Relaxed structures from a DFT study of an adlayer of NH2 on Ir(100)

They can include metastable forms and reference structures, such as a clean host or a free molecule. Learned potentials proposed many of the starting structures, and made any amorphous part.

A slab (H34Ir80N17), relaxed in rev-vdW-DF2 with the first 48 atoms held:
131
Lattice="10.9144 0 0 0 10.9144 0 0 0 25" pbc="T T F"
Ir 0 0 6
Ir 2.729 0 6
Ir 5.457 0 6
Ir 8.186 0 6
Ir 0 2.729 6
Ir 2.729 2.729 6
Ir 5.457 2.729 6
Ir 8.186 2.729 6
Ir 0 5.457 6
Ir 2.729 5.457 6
Ir 5.457 5.457 6
Ir 8.186 5.457 6
Ir 0 8.186 6
Ir 2.729 8.186 6
Ir 5.457 8.186 6
Ir 8.186 8.186 6
Ir 1.364 1.364 7.929
Ir 4.093 1.364 7.929
Ir 6.822 1.364 7.929
Ir 9.55 1.364 7.929
Ir 1.364 4.093 7.929
Ir 4.093 4.093 7.929
Ir 6.822 4.093 7.929
Ir 9.55 4.093 7.929
Ir 1.364 6.822 7.929
Ir 4.093 6.822 7.929
Ir 6.822 6.822 7.929
Ir 9.55 6.822 7.929
Ir 1.364 9.55 7.929
Ir 4.093 9.55 7.929
Ir 6.822 9.55 7.929
Ir 9.55 9.55 7.929
Ir 0 0 9.859
Ir 2.729 0 9.859
Ir 5.457 0 9.859
Ir 8.186 0 9.859
Ir 0 2.729 9.859
Ir 2.729 2.729 9.859
Ir 5.457 2.729 9.859
Ir 8.186 2.729 9.859
Ir 0 5.457 9.859
Ir 2.729 5.457 9.859
Ir 5.457 5.457 9.859
Ir 8.186 5.457 9.859
Ir 0 8.186 9.859
Ir 2.729 8.186 9.859
Ir 5.457 8.186 9.859
Ir 8.186 8.186 9.859
Ir 9.552 1.344 11.835
Ir 1.377 1.364 11.806
Ir 4.102 1.377 11.79
Ir 6.848 1.369 11.833
Ir 1.372 4.055 11.781
Ir 4.088 4.058 11.791
Ir 6.821 4.104 11.819
Ir 9.511 4.057 11.825
Ir 4.078 6.85 11.786
Ir 6.814 6.819 11.833
Ir 1.37 6.871 11.792
Ir 9.521 6.857 11.807
Ir 4.112 9.54 11.793
Ir 6.866 9.546 11.846
Ir 1.39 9.566 11.811
Ir 9.563 9.572 11.831
Ir 10.89 5.457 13.525
Ir 5.532 -0.001 13.633
Ir 0.028 0.012 13.684
Ir 0.024 2.702 13.672
Ir 2.731 2.724 13.69
Ir 5.469 2.733 13.662
Ir 5.251 5.454 13.685
Ir 0.029 8.22 13.675
Ir 2.748 8.192 13.698
Ir 5.452 8.216 13.668
Ir 2.865 0.009 13.764
Ir 8.207 2.525 13.83
Ir 8.198 5.427 13.806
Ir 2.584 5.463 13.816
Ir 8.225 8.272 13.803
N 6.63 5.666 15.105
N 8.826 6.756 15.149
Ir 7.757 10.797 15.074
N 4.265 0.082 15.242
N 8.647 4.038 15.175
N 1.095 5.467 15.241
N 1.44 10.895 15.193
N 3.975 5.372 15.284
H 9.833 6.678 15.281
N 9.789 10.892 15.403
H 9.624 4.075 15.499
H 6.478 6.618 15.531
N 7.81 1.746 15.633
N 5.476 2.762 15.729
N 5.565 8.112 15.721
N 8.072 8.979 15.678
H 1.351 0.813 15.78
H 4.355 0.95 15.774
N 2.833 2.755 15.753
N 0.044 2.864 15.753
H 3.973 4.484 15.795
H 0.872 4.608 15.78
H 1.048 6.318 15.81
N 2.666 8.256 15.758
N 0.02 8.376 15.762
H 1.427 10.054 15.779
H 10.081 0.796 15.948
H 6.836 2.082 15.946
H 6.59 4.968 15.858
H 4.067 6.157 15.935
H 10.18 10.039 15.868
H 4.371 10.204 15.878
H 4.457 2.745 16.002
H 8.036 4.047 16.004
H 8.327 6.698 16.047
H 1.039 8.408 16.021
H 5.801 3.653 16.123
H 4.685 7.772 16.11
H 8.983 8.858 16.145
H 2.649 1.875 16.248
H 0.867 2.446 16.187
H 2.288 3.488 16.211
H 2.763 7.354 16.236
H 7.297 8.518 16.187
H 3.286 8.913 16.235
H 5.711 9.047 16.156
H 8.528 1.926 16.348
H 10.153 2.485 16.258
H 10.547 7.629 16.354
N 6.518 10.662 16.77
H 6.069 0.664 16.892
H 7.176 10.596 17.561

A slab (H34Ir80N17), relaxed in rev-vdW-DF2 with the first 48 atoms held:
131
Lattice="10.9144 0 0 0 10.9144 0 0 0 25" pbc="T T F"
Ir 0 0 6
Ir 2.729 0 6
Ir 5.457 0 6
Ir 8.186 0 6
Ir 0 2.729 6
Ir 2.729 2.729 6
Ir 5.457 2.729 6
Ir 8.186 2.729 6
Ir 0 5.457 6
Ir 2.729 5.457 6
Ir 5.457 5.457 6
Ir 8.186 5.457 6
Ir 0 8.186 6
Ir 2.729 8.186 6
Ir 5.457 8.186 6
Ir 8.186 8.186 6
Ir 1.364 1.364 7.929
Ir 4.093 1.364 7.929
Ir 6.822 1.364 7.929
Ir 9.55 1.364 7.929
Ir 1.364 4.093 7.929
Ir 4.093 4.093 7.929
Ir 6.822 4.093 7.929
Ir 9.55 4.093 7.929
Ir 1.364 6.822 7.929
Ir 4.093 6.822 7.929
Ir 6.822 6.822 7.929
Ir 9.55 6.822 7.929
Ir 1.364 9.55 7.929
Ir 4.093 9.55 7.929
Ir 6.822 9.55 7.929
Ir 9.55 9.55 7.929
Ir 0 0 9.859
Ir 2.729 0 9.859
Ir 5.457 0 9.859
Ir 8.186 0 9.859
Ir 0 2.729 9.859
Ir 2.729 2.729 9.859
Ir 5.457 2.729 9.859
Ir 8.186 2.729 9.859
Ir 0 5.457 9.859
Ir 2.729 5.457 9.859
Ir 5.457 5.457 9.859
Ir 8.186 5.457 9.859
Ir 0 8.186 9.859
Ir 2.729 8.186 9.859
Ir 5.457 8.186 9.859
Ir 8.186 8.186 9.859
Ir 9.562 1.346 11.831
Ir 1.389 1.364 11.8
Ir 4.117 1.373 11.8
Ir 6.853 1.362 11.837
Ir 1.365 4.051 11.794
Ir 4.079 4.054 11.784
Ir 6.815 4.091 11.836
Ir 9.51 4.064 11.818
Ir 6.812 6.817 11.807
Ir 1.363 6.865 11.79
Ir 4.075 6.85 11.778
Ir 9.511 6.864 11.822
Ir 4.113 9.533 11.796
Ir 1.388 9.551 11.801
Ir 6.869 9.551 11.837
Ir 9.564 9.577 11.841
Ir 10.872 5.463 13.547
Ir 5.483 8.189 13.635
Ir 0.066 0.012 13.662
Ir 0.017 2.709 13.678
Ir 2.745 2.724 13.698
Ir 5.46 2.709 13.685
Ir 5.241 5.455 13.663
Ir 0.037 8.219 13.688
Ir 2.741 8.186 13.701
Ir 5.555 10.905 13.658
Ir 8.202 2.556 13.803
Ir 2.581 5.45 13.802
Ir 8.164 5.5 13.789
Ir 2.868 10.908 13.76
Ir 8.215 8.377 13.85
N 8.68 4.109 15.106
N 6.592 5.491 15.118
N 1.455 0.035 15.197
Ir 7.779 0.027 15.165
N 1.112 5.436 15.247
N 8.722 6.837 15.158
N 4.252 10.822 15.244
H 9.682 4.165 15.282
N 3.974 5.505 15.268
H 9.724 6.738 15.323
N 9.824 0.007 15.356
N 8.086 1.871 15.695
N 5.606 2.837 15.739
H 6.465 4.622 15.676
H 6.427 6.369 15.659
N 5.581 8.078 15.688
N 8.04 9.096 15.744
H 1.485 0.89 15.764
H 10.184 0.852 15.847
N 2.663 2.635 15.759
N 10.902 2.582 15.769
H 1.055 4.58 15.808
H 1.032 6.277 15.828
H 4.021 6.367 15.818
N 2.881 8.125 15.771
N 0.022 8.375 15.791
H 4.241 9.941 15.761
H 1.33 10.133 15.8
H 10.18 10.069 15.838
H 4.364 0.677 15.909
H 4.055 4.695 15.886
H 5.763 9.056 15.933
H 0.994 2.498 16.044
H 8.15 4.147 15.986
H 8.188 6.774 16.036
H 4.587 7.96 15.989
H 9.008 2.028 16.135
H 0.992 8.367 16.11
H 5.693 1.891 16.162
H 3.368 2.046 16.205
H 7.313 2.361 16.185
H 4.755 3.217 16.157
H 2.72 3.548 16.225
H 7.29 8.585 16.238
H 8.942 8.966 16.221
H 10.548 3.356 16.349
H 2.406 7.364 16.263
H 2.707 8.986 16.301
H 10.472 7.679 16.387
N 6.486 0.235 16.837
H 6.125 10.236 17.142
H 7.14 0.477 17.594

A slab (H34Ir80N17), relaxed in rev-vdW-DF2 with the first 48 atoms held:
131
Lattice="10.9144 0 0 0 10.9144 0 0 0 25" pbc="T T F"
Ir 0 0 6
Ir 2.729 0 6
Ir 5.457 0 6
Ir 8.186 0 6
Ir 0 2.729 6
Ir 2.729 2.729 6
Ir 5.457 2.729 6
Ir 8.186 2.729 6
Ir 0 5.457 6
Ir 2.729 5.457 6
Ir 5.457 5.457 6
Ir 8.186 5.457 6
Ir 0 8.186 6
Ir 2.729 8.186 6
Ir 5.457 8.186 6
Ir 8.186 8.186 6
Ir 1.364 1.364 7.929
Ir 4.093 1.364 7.929
Ir 6.822 1.364 7.929
Ir 9.55 1.364 7.929
Ir 1.364 4.093 7.929
Ir 4.093 4.093 7.929
Ir 6.822 4.093 7.929
Ir 9.55 4.093 7.929
Ir 1.364 6.822 7.929
Ir 4.093 6.822 7.929
Ir 6.822 6.822 7.929
Ir 9.55 6.822 7.929
Ir 1.364 9.55 7.929
Ir 4.093 9.55 7.929
Ir 6.822 9.55 7.929
Ir 9.55 9.55 7.929
Ir 0 0 9.859
Ir 2.729 0 9.859
Ir 5.457 0 9.859
Ir 8.186 0 9.859
Ir 0 2.729 9.859
Ir 2.729 2.729 9.859
Ir 5.457 2.729 9.859
Ir 8.186 2.729 9.859
Ir 0 5.457 9.859
Ir 2.729 5.457 9.859
Ir 5.457 5.457 9.859
Ir 8.186 5.457 9.859
Ir 0 8.186 9.859
Ir 2.729 8.186 9.859
Ir 5.457 8.186 9.859
Ir 8.186 8.186 9.859
Ir 1.372 1.353 11.812
Ir 4.118 1.37 11.807
Ir 6.845 1.37 11.846
Ir 9.555 1.364 11.807
Ir 1.374 4.042 11.79
Ir 4.096 4.044 11.796
Ir 6.837 4.098 11.835
Ir 9.529 4.077 11.806
Ir 4.088 6.85 11.779
Ir 6.818 6.822 11.814
Ir 1.372 6.862 11.788
Ir 9.53 6.852 11.8
Ir 4.125 9.539 11.809
Ir 1.379 9.552 11.807
Ir 6.854 9.55 11.843
Ir 9.557 9.558 11.805
Ir 10.892 5.457 13.542
Ir 2.772 10.906 13.639
Ir 10.782 0.002 13.72
Ir 0.029 2.715 13.688
Ir 2.742 2.706 13.702
Ir 5.491 2.734 13.685
Ir 5.255 5.455 13.671
Ir 0.04 8.208 13.686
Ir 2.743 8.181 13.695
Ir 5.482 8.201 13.66
Ir 8.225 2.631 13.781
Ir 2.604 5.445 13.807
Ir 8.179 5.516 13.789
Ir 8.239 8.291 13.791
Ir 5.58 10.898 13.788
Ir 8.179 0.027 14.907
N 8.682 4.144 15.136
N 6.617 5.638 15.103
N 1.409 10.902 15.094
N 1.128 5.46 15.245
N 8.791 6.812 15.185
N 4.048 10.843 15.182
H 9.684 4.214 15.315
N 3.996 5.365 15.281
H 9.792 6.689 15.338
N 6.379 0.171 15.625
N 8.247 1.839 15.638
H 6.436 6.56 15.585
N 8.124 9.124 15.638
N 10.006 10.896 15.582
H 1.376 0.818 15.689
N 5.546 8.017 15.721
H 4.049 9.972 15.72
H 1.369 10.064 15.679
H 4.049 0.742 15.805
N 0.023 2.612 15.812
N 2.882 2.7 15.787
N 5.566 2.693 15.756
H 4.077 4.478 15.784
H 1.063 4.614 15.818
H 6.564 4.878 15.789
H 1.043 6.309 15.813
N 2.88 8.078 15.772
N 0.059 8.354 15.807
H 4.076 6.16 15.921
H 4.536 7.838 15.949
H 6.081 1.146 15.953
H 4.557 2.721 16.048
H 8.159 4.176 16.023
H 10.335 9.995 16.014
H 10.34 0.845 16.059
H 9.138 2.069 16.102
H 1.007 2.566 16.087
H 8.255 6.757 16.062
H 1.038 8.299 16.098
H 7.29 8.768 16.122
H 7.426 2.129 16.186
H 6.021 3.478 16.238
H 2.474 7.27 16.25
H 5.647 8.922 16.193
H 8.965 8.886 16.174
H 2.637 1.867 16.332
H 2.504 3.507 16.291
H 6.103 10.384 16.321
H 10.576 3.395 16.377
H 10.494 7.668 16.403
H 2.702 8.901 16.359

A slab (H34Ir80N17), relaxed in rev-vdW-DF2 with the first 48 atoms held:
131
Lattice="10.9144 0 0 0 10.9144 0 0 0 25" pbc="T T F"
Ir 0 0 6
Ir 2.729 0 6
Ir 5.457 0 6
Ir 8.186 0 6
Ir 0 2.729 6
Ir 2.729 2.729 6
Ir 5.457 2.729 6
Ir 8.186 2.729 6
Ir 0 5.457 6
Ir 2.729 5.457 6
Ir 5.457 5.457 6
Ir 8.186 5.457 6
Ir 0 8.186 6
Ir 2.729 8.186 6
Ir 5.457 8.186 6
Ir 8.186 8.186 6
Ir 1.364 1.364 7.929
Ir 4.093 1.364 7.929
Ir 6.822 1.364 7.929
Ir 9.55 1.364 7.929
Ir 1.364 4.093 7.929
Ir 4.093 4.093 7.929
Ir 6.822 4.093 7.929
Ir 9.55 4.093 7.929
Ir 1.364 6.822 7.929
Ir 4.093 6.822 7.929
Ir 6.822 6.822 7.929
Ir 9.55 6.822 7.929
Ir 1.364 9.55 7.929
Ir 4.093 9.55 7.929
Ir 6.822 9.55 7.929
Ir 9.55 9.55 7.929
Ir 0 0 9.859
Ir 2.729 0 9.859
Ir 5.457 0 9.859
Ir 8.186 0 9.859
Ir 0 2.729 9.859
Ir 2.729 2.729 9.859
Ir 5.457 2.729 9.859
Ir 8.186 2.729 9.859
Ir 0 5.457 9.859
Ir 2.729 5.457 9.859
Ir 5.457 5.457 9.859
Ir 8.186 5.457 9.859
Ir 0 8.186 9.859
Ir 2.729 8.186 9.859
Ir 5.457 8.186 9.859
Ir 8.186 8.186 9.859
Ir 6.821 4.087 11.719
Ir 4.075 1.342 11.78
Ir 6.843 1.308 11.781
Ir 1.357 1.429 11.817
Ir 9.553 1.389 11.838
Ir 4.086 4.088 11.769
Ir 9.573 4.079 11.844
Ir 4.099 6.841 11.806
Ir 6.802 6.842 11.779
Ir 9.561 6.844 11.812
Ir 1.375 9.532 11.796
Ir 4.086 9.529 11.796
Ir 6.827 9.529 11.831
Ir 9.547 9.569 11.846
Ir 1.357 4.104 11.877
Ir 1.368 6.823 11.862
Ir 5.423 2.681 13.526
Ir 8.175 5.478 13.542
Ir 0.075 0.011 13.677
Ir 2.7 0.008 13.713
Ir 5.503 0.041 13.711
Ir 2.781 2.756 13.697
Ir 8.027 2.771 13.678
Ir 5.496 5.337 13.745
Ir 2.825 5.49 13.71
Ir 0.021 8.187 13.686
Ir 2.767 8.206 13.721
Ir 8.233 8.159 13.687
Ir 0.076 2.741 13.941
Ir 10.755 5.48 13.898
Ir 5.502 7.991 13.852
Ir 8.143 0.057 13.962
N 5.872 9.534 15.043
N 4.081 0.285 15.149
N 6.549 2.718 15.209
N 9.334 2.842 15.156
N 4.129 5.312 15.238
N 7.001 5.449 15.185
N 1.426 5.585 15.159
N 9.723 10.737 15.194
N 1.372 0.077 15.25
H 6.826 9.35 15.436
H 3.978 1.218 15.548
H 9.389 3.795 15.635
H 9.95 9.814 15.631
H 6.63 6.255 15.726
H 1.419 6.474 15.665
N 8.143 8.246 15.743
N 10.909 8.298 15.739
H 1.23 0.994 15.759
H 6.824 1.897 15.782
H 9.143 2.091 15.834
N 3.332 2.85 15.773
H 6.377 3.525 15.807
H 3.888 4.444 15.754
H 7.282 4.702 15.822
H 1.492 4.802 15.817
N 9.882 5.349 15.833
N 2.915 8.365 15.779
H 5.211 9.524 15.822
H 9.834 0.556 15.903
N 0.706 2.611 15.943
H 4.39 6.104 15.855
H 1.21 10.182 15.857
H 3.99 10.487 15.883
N 7.557 0.433 16.02
H 4.337 2.763 15.959
H 9.191 6.085 15.99
N 5.452 7.419 15.953
H 7.959 7.324 16.149
H 10.505 7.434 16.111
H 0.957 8.326 16.09
H 6.562 0.228 16.156
H 1.519 3.192 16.152
H 4.561 7.884 16.218
H 9.033 8.541 16.153
H 2.716 7.531 16.341
H 2.51 9.168 16.264
H 2.843 2.208 16.407
H 6.192 7.941 16.44
H 10.61 5.465 16.55
H 10.875 2.937 16.564
H 8.021 10.639 16.602
